cubic SnSrO₃ (space group Pm3̄m, cubic)
functional: PBE
Poisson's ratio (Hill average): 0.244
longitudinal speed of sound in a polycrystal: 6.537 km/s
transverse speed of sound in a polycrystal: 3.804 km/s
elastic Debye temperature: 523.0 K